In6ZrBa [P4/mmm], -1% uniaxial strain parallel to [001]
functional: DFT-PBEsol
DOS near E_F (about ±0.2 eV): 0.496 states/eV per atom
ΔE vs. the undeformed cell: 0.798 meV per atom
stress along the uniaxial loading direction (positive for tension): -0.686 GPa

Ag3Bi [Pm-3m]
functional: PET-OMAD-S (machine-learned potential)
E_form: 0.1 eV per atom